First-principles data

LaSi$_{3}$N$_{5}$ (P2$_{1}$2$_{1}$2$_{1}$, orthorhombic), temperature: 600 K by r2SCAN -> median mean free path of heat-carrying phonons 50 nm, median speed of heat-carrying phonons 3.4 km s⁻¹, median heat-carrier lifetime 13 ps